DFT results

regular O atom near the interface of amorphous Al2O3 on β-Ga2O3(-201), 3.4 Å into the amorphous Al2O3 from interface 1, total charge +1, reaction: O-H → H on another O, sought towards the channel's middle by r²SCAN + harmonic transition-state theory (remark: one path at one site in one model; the reactants have a lower arrangement; only H's modes are counted, with one too many at the saddle; no tunnelling; not checked against measurements) => hydrogen-to-deuterium isotope effect on the forward reaction rate at 125 °C 2.4, hydrogen-to-deuterium isotope effect on the forward reaction rate at 400 °C 1.6
the aqueous cleavage of the Ge-O bond of Ge(OH)3-OSiH3 (a cluster model of SiGe's oxide) by HF2⁻, 3 further explicit waters, etchant at 1 mol/L, associative path by r²SCAN-D4/SMD//B3LYP-D4 (remark: this method missed its lab check) => Gibbs energy change ΔG for forming the prereaction complex from the separated reactants at 25 °C 2.5 kJ/mol, ΔG‡(TS1) vs. separated reactants (Ge–F formation, 25 °C) 17.8 kJ/mol, free energy ΔG of the reaction intermediate referenced to infinitely separated reactants (adduct, 25 °C) -5.2 kJ/mol, Gibbs energy of the Ge–O cleavage/H-transfer transition state TS2 at 25 °C relative to the reactants at infinite separation 24.0 kJ/mol, Gibbs free energy change from the separated reactants to the product complex at 25 °C -18.7 kJ/mol
gaseous CCl2, name: dichloromethylene by PBE0-D3(BJ)//ωB97X-D3(BJ) (remark: not checked against measurements) => vertical EA 1.33 eV, vertical detachment energy of the anion 2.07 eV
Si2 Ti1 [Fddd], Cl_i migration, at rest Cl takes a site of Si and pushes that atom out, with a the shortest axis and c the longest, in the fastest direction, along [001], under 1 bar each of HCl and H2, as if the solution stayed dilute and no compound formed by PBEsol + harmonic transition-state theory on rescaled r²SCAN geometries and vibrations (remark: not checked against measurements) => log10 permeability in atoms/(m·s) at 100 °C -56.8, log10 permeability in atoms/(m·s) at 400 °C -24.1, log10 permeability in atoms/(m·s) at 800 °C -8.9
the aqueous cleavage of the B-N bond of B(NH2)(OH)-NHB(NH2)2 (a cluster model of boron nitride) by HF with H3O⁺, 3 further explicit waters, etchant at 1 mol/L, its parts already together, associative path by PBE0-D3(BJ)/SMD//B3LYP-D4 (remark: this method missed its lab check) => Gibbs energy change ΔG for forming the prereaction complex from the separated reactants at 25 °C -24.3 kJ/mol, ΔG‡(TS1) vs. separated reactants (B–F formation, 25 °C) -11.5 kJ/mol, ΔG of the first intermediate (adduct) vs. separated reactants at 25 °C -69.5 kJ/mol, ΔG‡ of TS2 (3 H transfers) measured from the separated reactants at 25 °C -29.8 kJ/mol, second-intermediate free energy referenced to the free reactants (adduct, 25 °C) -82.3 kJ/mol, Gibbs free energy change from the separated reactants to the product complex at 25 °C -100.5 kJ/mol
a-Ta2Si, melt-quenched by r²SCAN on PBEsol geometries (remark: a learned potential made the glass) => rough fraction of the site-projected N(EF) on Ta sites 96 %, rough fraction of the site-projected N(EF) on Si sites 4 %
solid C9H27PSi3 (SMILES C[Si](C)(C)P([Si](C)(C)C)[Si](C)(C)C), molecular crystal, space group P21/c, 4 formula units per primitive cell by rev-vdW-DF2 (remark: this method missed its lab check on differences between like compounds; probably too high, as the crystal has no thermal expansion or disorder) => ΔS_sub(298 K, 1 bar) 207 J/(mol K)
unsupported (010) nanosheet comprising 6 cationic layers of orthorhombic Pca21-ZrO2, polar axis c, with 2 HF taken up on each face per 27 Å² cell by LDA on r²SCAN+rVV10 geometries (remark: not checked against measurements; sensitive to the arrangement of H) => magnitude of the vacuum potential step across the slab 0.14 eV
wet-etch step in which HF in water breaks the Si-O bond of the SiO2 cluster model Si(OH)F2-OSi(OH)3, 3 further explicit waters, etchant at 1 mol/L, associative path by LC-ωPBE-D3(BJ)/SMD//B3LYP-D4 (remark: this method missed its lab check) => ΔG‡ at 25 °C (maximum rise in G from the reactants or any prior minimum) 35.3 kJ/mol, log10 of the Eyring rate constant per bond (s⁻¹) at 25 °C and 1 M etchant 6.6
In-Ga-Zn oxide (amorphous, 5:1:6 metal atomic ratio), O atom (bonded to 2 In, 1 Ga and 1 Zn; 3.12 Å from the defect) at interstitial H (charge -1; as a hydroxyl; nearest metals Zn at 2.4 Å, Zn at 2.5 Å, In at 2.5 Å, Zn at 2.5 Å and In at 2.9 Å) by HSE06 on r²SCAN geometries (remark: such values missed their lab check; a learned potential made the glass; metals trap two of the electrons, and in HSE06 such forms are almost never as stable as charge +1; includes a lasting rearrangement of the glass; the sign means little, as η is near 1) => C_Q(¹⁷O) -2.01 MHz
Si, interstitial Cl atom (Cl_i), charge +1 by DFT-PBEsol (remark: from a small supercell, whose images affect the defect strongly) => Cl–Si distance to the 2 nearest Si neighbors 2.16 Å, Cl–Si distance (3rd to 4th nearest Si atoms) 2.79 Å
the gas-phase dissociation GaBr3(thf) → GaBr3 + THF, thf: tetrahydrofuran by r²SCAN-D4//ωB97X-D3(BJ) (remark: not checked against measurements) => bond dissociation energy at 0 K 1.13 eV
gas-phase reaction SbMe2(iPr) → SbMe2 + iPr by CCSD(T)//PBE0-D3(BJ) => bond dissociation enthalpy (BDE) at 298 K 229.5 kJ/mol
Mg1 O1, C incorporated on the O sublattice (CO), charge +2, spin 1, about C2v symmetry, nucleus: Mg with 5 O at 2.01 to 2.14 Å and 1 C at 2.29 Å, 2.29 Å from the atom with the most spin, mean of 2 alike by DD-PBE0 on HSE06 geometries (remark: this charge is never the stable one; the isotropic part lacks core polarization) => isotropic part of the ²⁵Mg hyperfine tensor -5.09 MHz, anisotropic ²⁵Mg hyperfine coupling constant b (A∥ = a + 2b) -1.04 MHz
a shorted capacitor of polar (Pca21) Hf0.5Zr0.5O2 (001) between NbN(110) electrodes, 8 cation planes thick, ordered alloy, rock-salt NbN strained to fit the film, abrupt single-domain model, polarization counted from cubic fluorite by TASK on r²SCAN+rVV10 geometries (remark: not checked against measurements) => Ez in the film (+z along the out-of-plane polarization) -8.2 MV/cm
rock-salt MgO with 4 Sr for Mg in 16 formula units, one quasi-random cell, stress-free, space group P1, pseudocubic axes a ≤ b ≤ c, single domain at 0 K and fixed strain by r²SCAN+rVV10 with PBEsol's Born charges and ε∞ (remark: this method missed its lab check; the cell is polar, so this may be a frozen ferroelectric's response; r2SCAN+rVV10 misses the rise in permittivity seen in real (Be,Mg)O films) => average static dielectric constant 35.2, static relative permittivity along the a axis 37.3, static relative permittivity along the b axis 28.9, static permittivity parallel to the c axis 39.5
vacancy-compensated Sc-doped Pca2₁ ZrO2, Sc on 6.25% of cation sites and vacancies on 1.56% of O sites, (111) film at +3% biaxial strain, one quasi-random Zr30Sc2O63 cell, single domain, axis 1 the long one and 3 along the polarization as counted from fluorite by r²SCAN+rVV10 (remark: not checked against measurements; the polar phase is strongly distorted) => 33 component of the piezoelectric stress tensor e -2.03 C m⁻², 31 component of the piezoelectric stress tensor e -3.43 C m⁻², 32 component of the piezoelectric stress tensor e -3.10 C m⁻², 15 component of the piezoelectric stress tensor e -0.34 C m⁻², 24 component of the piezoelectric stress tensor e 1.08 C m⁻²
the gas-phase dissociation Mo(CF3)F5⁺ (rearranged) → Mo(CF3)F4 + F⁺ by ωB97M-V//ωB97X-D3(BJ) (remark: not checked against measurements) => fragmentation energy at 0 K 12.60 eV
(101) face of α-cristobalite (SiO2) bearing 4.9 single silanols (≡Si–OH) per square nanometre, reaction O-WF5* + H → O-WF4* + HF (ligand's removal by a hydrogen atom; following O-H* + WF6 → O-WF5* + HF; the grafted W is bonded to one O of the surface), 1.63 nm² cell by HSE06-D3(BJ)//r²SCAN+rVV10 with a ωB97M-V cluster correction (remark: not checked against measurements) => activation energy Ea measured from the adsorbed state 0.64 eV, ΔE‡ relative to separated reactants 0.66 eV, reverse barrier height measured from the adsorbed product state 2.25 eV
gas-phase dissociative electron attachment e⁻ + InMe2(NiPr2) → InMe2 + NiPr2⁻ by B2GP-PLYP-D3(BJ)//ωB97X-D3(BJ) (remark: not checked against measurements) => thermodynamic energy threshold E_thr at 0 K 1.99 eV
gas-phase reaction TeH(NiPr2) → TeH + NiPr2 by ωB97M(2)//PBE0-D3(BJ) (remark: not checked against measurements; spin-orbit coupling is treated only roughly) => bond dissociation enthalpy (BDE) at 298 K 167.6 kJ/mol
low-density non-crystalline InGaZnO4 (mass density 4.75 g/cm³), In atom (bonded to 5 O at 2.03 to 2.23 Å), defect-free, quenched sample 2 by DFT (r2SCAN) (remark: such values missed their lab check, which had only other elements; a learned potential made the glass) => ¹¹⁵In nuclear quadrupole coupling constant (C_Q) 411 MHz, electric-field-gradient (EFG) asymmetry η 0.36
ionizing collision of an electron with a free GeBrI molecule producing GeBr + I⁺ + 2e by ωB97M-V//ωB97X-D3(BJ) (remark: not checked against measurements) => thermodynamic energy threshold E_thr at 0 K 12.94 eV
amorphous Ga-Zn oxide (Ga:Zn = 1:5), O atom (bonded to 1 Ga and 3 Zn at 1.92 to 2.08 Å), defect-free, quenched sample 1 by DFT (r2SCAN) (remark: such values missed their lab check; a learned potential made the glass) => C_Q(¹⁷O) 2.08 MHz, electric-field-gradient (EFG) asymmetry η 0.45
GaN (0001) face covered with adsorbed hydrogen, reaction Al(CH3)3(g) + H* → Al(CH3)2* + CH4(g) (exchange with a surface group; the molecule's C atom bonds to the surface group's H atom, and the rest of the molecule stays on the surface) at a surface Ga atom, H on three top atoms in four, 1.05 nm² cell by rev-vdW-DF2//r²SCAN+rVV10 (remark: not checked against measurements; other bonds change too) => E_rxn (separated products vs. separated reactants) -1.50 eV, reaction energy ΔE, separated reactants → adsorbed products (before desorption) -1.60 eV, desorption energy of the gaseous product 0.10 eV
neutral As atom interacting with a neutral Pt atom in vacuum, lowest electronic state found, spin-unrestricted by scalar-relativistic r²SCAN => net number of unpaired electrons at 0.8 Å 1, net number of unpaired electrons at 0.9 Å 1, net number of unpaired electrons at 1 Å 3, net number of unpaired electrons at 1.1 Å 3, net number of unpaired electrons at 1.2 Å 1, net number of unpaired electrons at 1.3 Å 1
interstitial H in amorphous In-Ga-Zn oxide (In:Ga:Zn = 1:4:1), 174-atom sample no. 7 by HSE06 (relaxed in HSE06) + transition-state theory with r²SCAN prefactors (remark: a learned potential made the glass; the activation energy is too high, to judge by measurements) => log₁₀(D / cm² s⁻¹) in charge state +1 at 100 °C -18.7, log₁₀(D / cm² s⁻¹) in charge state +1 at 200 °C -15.2, log₁₀(D / cm² s⁻¹) in charge state +1 at 300 °C -12.9, log₁₀(D / cm² s⁻¹) in charge state +1 at 400 °C -11.3
the reaction cyclo[CH2CH2CH2CHCH]* → cyclo[CH2CH2CHCHCH]* + H* on Ru/Si-terminated CsCl-type RuSi(110) by harmonic transition-state theory on r²SCAN+rVV10//rev-vdW-DF2 (remark: the same calculation in rev-vdW-DF2 missed its lab check on barriers) => log10 k_fwd (s⁻¹) at 200 °C 3.3, log10 k_fwd (s⁻¹) at 300 °C 5.0, log10 k_fwd (s⁻¹) at 400 °C 6.2, log₁₀(k_−1/s⁻¹), reverse step, per site with θ = 1 for each reacting adsorbate, T = 300 °C 7.8, log10 of the reaction probability per incident gas molecule at 300 °C -2.9
interstitial oxygen in amorphous gallium zinc oxide (Ga:Zn = 1:2), at a site where it rests at charge 0 as a peroxide ion, with O bonded to Ga at 1.95 Å, Zn at 2.07 Å, Zn at 2.25 Å, and O bonded to Zn at 2.07 Å, Zn at 2.09 Å, Fermi level at the conduction band minimum, against ½O2 by hybrid DFT (HSE06) (remark: a learned potential made the glass; not checked against measurements, and a related check on crystals missed; a single hole may be bound too weakly; one site in one model) => E^f (q = -1) -0.59 eV
alpha-Al2O3 [R-3c], missing Al atom (VAl), net spin 2 μB at charge +1 and 3 μB at charge 0, in a metastable form at charge 0 by hybrid DFT (HSE06) (remark: a lower electronic state was found; one vibration describes it poorly; such barriers missed their lab check, and real ones can be far lower) => ΔEb for hole capture, q = 0 (classical, from potential energy curves along the configuration coordinate) 0.00 eV
gadolinium-doped wurtzite GaN (8.33% of cation sites), (0001) film at +2% biaxial strain, one quasi-random Ga44Gd4N48 cell by r²SCAN+rVV10 => theoretical density 6.221 g cm⁻³, effective polar optical phonon frequency in the plane normal to c 504 cm-1, effective frequency of polar phonons polarised along c 474 cm-1
Co solute at the Σ9 (111)/(-1-15)[1-10] asymmetric tilt GB in fcc Cu, substituting for Cu 3.4 Å from the boundary plane, one solute atom per 1.00 nm² by DFT (r2SCAN) (remark: this method missed its lab check) => segregation energy relative to a substitutional site in bulk Cu (negative = favorable segregation) -0.01 eV